Crystal  Case  Theory  Remark  Result
CH$_{2}$CHCHCH$_{2}$ adsorbed on Ir(100)  1.19 nm² cell  RPBE//rev-vdW-DF2  a forced packing, past saturation  mean adsorption energy per adsorbate at 4.2 per nm² (negative values mean binding) -0.30 eV
CH$_{3}$* on Al/Cu-terminated θ-CuAl$_{2}$(101)  1.41 nm² cell  r2SCAN+rVV10//rev-vdW-DF2  not checked against measurements; at best metastable in rev-vdW-DF2  mean adsorption energy per adsorbate at 8.5 per nm² (negative values mean binding) -1.86 eV; mean adsorption energy per adsorbate at 9.9 per nm² (negative values mean binding) -1.73 eV